First-principles data

[LDA] Pb2FeSnO6 (space group P4/mmm): maximum atom-resolved spin moment = 2.782 μ_B